Task: estimate the rev-vdW-DF2 result for the reaction Ti(N(CH3)2)2(NH3)* → Ti(N(CH3)2)2(NH2)* + H* on N/Ti-terminated TiN(100) (remark: the barrier may be too low, as DFT didn't follow the whole path).
Answer: transition-state N–H bond length for the bond being broken 1.35 Å, abs(ν_imag) at the TS, rigid slab 1140 cm⁻¹, q_Bader(ads) at the TS -0.14 e and zero-point energy contribution to the forward activation barrier -0.16 eV

Q: What does rev-vdW-DF2 give for the reaction N(CH3)2* + N2H4* → HN(CH3)2* + NH2NH* on Mo/N-terminated β-Mo2N(001)?
A: The transition-state N–H bond length for the bond being broken is 1.20 Å, the TS N···H distance (bond formation) is 1.44 Å, the abs(ν_imag) at the TS, rigid slab is 504 cm⁻¹ and the q_Bader(ads) at the TS is -0.49 e.

Task: estimate the rev-vdW-DF2 result for NH* + O* → OH* + N* on Ru(10-11).
Answer: transition-state N–H bond length for the bond being broken 1.25 Å, TS H···O distance (bond formation) 1.31 Å, abs(ν_imag) at the TS, rigid slab 1445 cm⁻¹, q_Bader(ads) at the TS -1.37 e and zero-point energy contribution to the forward activation barrier -0.13 eV

Task: estimate the rev-vdW-DF2 result for the surface dissociation step Hf(NH2)Cl3* + * → Hf(NH)Cl3* + H* on Hf/N-terminated HfN(100).
Answer: transition-state N–H bond length for the bond being broken 1.48 Å, abs(ν_imag) at the TS, rigid slab 1368 cm⁻¹, q_Bader(ads) at the TS -1.22 e and zero-point energy contribution to the forward activation barrier -0.19 eV

Task: estimate the rev-vdW-DF2 result for the surface reaction NH3(ads) + Br(ads) → NH2(ads) + HBr(ads) on Si-terminated TiSi(210) (lattice parameters b < c < a).
Answer: transition-state N–H bond length for the bond being broken 1.67 Å, TS H···Br distance (bond formation) 1.56 Å, abs(ν_imag) at the TS, rigid slab 350 cm⁻¹, q_Bader(ads) at the TS -0.74 e and zero-point energy contribution to the forward activation barrier -0.17 eV

Task: estimate the rev-vdW-DF2 result for hydrogen transfer from adsorbed Ta(NH)F to the N-terminated ε-TaN(10-11) surface to form adsorbed TaNF.
Answer: transition-state N–H bond length for the bond being broken 1.31 Å, abs(ν_imag) at the TS, rigid slab 1264 cm⁻¹, q_Bader(ads) at the TS 0.11 e and zero-point energy contribution to the forward activation barrier -0.14 eV

Task: estimate the rev-vdW-DF2 result for the reaction NH2NH* → NH2N* + H* on Rh(111).
Answer: transition-state N–H bond length for the bond being broken 1.51 Å, abs(ν_imag) at the TS, rigid slab 1113 cm⁻¹, q_Bader(ads) at the TS -0.20 e and zero-point energy contribution to the forward activation barrier -0.19 eV

Q: What does rev-vdW-DF2 give for the surface reaction CH2NH* → CH2N* + H* on the Si-terminated IrSi(011) surface (axes b < a < c)?
A: The transition-state N–H bond length for the bond being broken is 1.39 Å, the abs(ν_imag) at the TS, rigid slab is 1175 cm⁻¹, the q_Bader(ads) at the TS is -0.47 e and the zero-point energy contribution to the forward activation barrier is -0.21 eV.